DFT results

We ran transition-state theory on rev-vdW-DF2//r²SCAN+rVV10 (no better than guessing on published processes) on the initial uptake of MoCl5 after the inhibitor butanethiol (100 Pa; a layer with a one-molecule gap in each cell wherever it stays) on native molybdenum oxide, modeled as amorphous MoO3 with 4.1 OH groups per nm², compared with amorphous SiO2 with 4.1 OH groups per nm² (precursor partial pressure 10 Pa) (remark: this method missed its lab check on sticking probabilities; first steps on ideal surfaces, not a film's selectivity; one patch of a glass that a learned potential made; the limits are for a further step that takes 1 s or no time; the slab has a lower form; this approach missed its lab check on selectivity; uptake on SiO2 may be too low; uptake on oxidised Mo is rough) and found that its log₁₀ of uptake rate on oxidized Mo over SiO2 (lower limit, 250 °C) is -1.5 and its log10(rox-Mo/r_SiO2) upper bound (250 °C) is 1.9.